Computed values

Q: What does r2SCAN, harmonic give for Sr2GaSbO6 [R-3]?
A: The lowest optical phonon at Γ (negative if imaginary) by r2SCAN is 40 cm⁻¹, the highest phonon at Γ without the LO shift by r2SCAN is 784 cm⁻¹, the lowest phonon among the waves that double the cell (negative if imaginary) by r2SCAN is 66 cm⁻¹, the most imaginary phonon (negative, or 0 if there is none) by r2SCAN is 0 cm⁻¹, the top of the phonon spectrum by r2SCAN is 786 cm⁻¹ and the mean phonon frequency by r2SCAN is 320 cm⁻¹.